Simulation summary

When C24H16Cl2Cu2N2O2 (space group P-1, #2) is calculated with r2SCAN+rVV10, the electron effective mass m* is 6.90 m_0.